{"compound": "(101) surface of α-cristobalite SiO2 with 4.9 Q³ silanols/nm²", "system": "band of the Si-O stretch of O bonded to Hf and Si (mixed with the Hf-O stretch of O bonded to Hf and Si; one mode per cell) at the reacting site before the step O-Hf(OMe)3* + H2S → O-Hf(OMe)2(SH)* + MeOH (earlier: Hf(OMe)4 monomer binds at O-H and loses OMe as MeOH), 1.6 nm² cell", "method": "r2SCAN+rVV10", "remark": "not checked against measurements", "out-of-plane IR intensity per cell [km/mol]": 450}